First-principles data

* Hg6 Mg1 Te7 in R3m: r²SCAN lattice parameter a 4.644 Å, c 79.30 Å, crystallographic density D_x 7.134 g/cm^3, average distance from each atom to its closest neighbor 2.836 Å, shortest Te nearest-neighbour distance 2.808 Å, longest Te–X distance (X = first-shell neighbor) 2.862 Å
* Bi2 Hf1 Mg1 O6 in R3: HSE enthalpy of formation -2.24 eV per atom